Simulation summary

| crystal | functional | remark | reaction energy (each species adsorbed separately) [eV] |
|---|---|---|---|
| CCHCHCC(ads) → CHCC(ads) + CHC(ads) on Mo(110) | optB88-vdW//rev-vdW-DF2 | not checked against measurements | -0.20 |
| NHNH(ads) → NHN(ads) + H(ads) on the Ru(10-11) surface | RPBE//rev-vdW-DF2 | not checked against measurements | -0.09 |